Si-site Ti at the symmetric tilt grain boundary with (114) boundary plane and [1$\bar{1}$0] tilt axis in C11b WSi$_{2}$, substitutional at the most compressed Si site, one solute per 0.82 nm² by r²SCAN (remark: not checked against measurements) → segregation energy from a substitutional site in bulk WSi2 (negative if bound) -0.72 eV